Computed values

With DFT (r2SCAN), we obtain for Ba₂AmSnO₆ in Fm3̄m a heat of formation of -2.8 eV per atom.